Simulation summary

NbW [I4₁/amd, No. 141] by r2SCAN => mean atomic volume 16.8 A^3/atom
Cu2CdSnS4 [Aem2] by r2SCAN => mean atomic volume 21.4 A^3/atom
GaAl3P2Sb2 [Amm2] by PBEsol => mean atomic volume 24.4 A^3/atom
Sr₂Ti₃O₈ [C2/m, No. 12] by HSE06 => mean atomic volume 13.3 A^3/atom